{"formula": "amorphous InGaZnO4 of low density (4.75 g/cm³)", "case": "O atom (bonded to 1 In, 1 Ga and 1 Zn; 3.70 Å from the defect) at an O vacancy holding two H (charge +2; as one H on metal and a hydroxyl; the missing O was bonded to 2 In and 1 Ga; nearest metals Ga at 1.7 Å, In at 2.0 Å, In at 2.4 Å, Ga at 3.3 Å and Zn at 3.8 Å)", "xc": "r2SCAN meta-GGA", "remark": "such values missed their lab check; a learned potential made the glass", "¹⁷O quadrupolar coupling constant C_Q [MHz]": 5.73, "ηQ": 0.15}
{"formula": "GaAs (gallium arsenide)", "sg": "F-43m", "case": "C substituting for As at an intrinsic stacking fault (ISF) on (111), charge -1, relative to its site in the bulk on the polar fault's lower-energy side", "xc": "PBEsol on rescaled r2SCAN geometries (VASP)", "remark": "not checked against measurements; uncertain by about 0.005 eV from the potential step across the fault", "site energy E_site in hexagonal (ABA) stacking at a distance of 0.4 Å from the central plane of the fault in the anion-face direction [eV]": 0.056, "site energy at 2.9 Å from the fault center toward the cation face (hexagonal stacking) [eV]": 0.043, "relative defect energy ΔE at a cubic (k) site 3.7 Å from the fault mid-plane towards the anion-polar face [eV]": 0.015}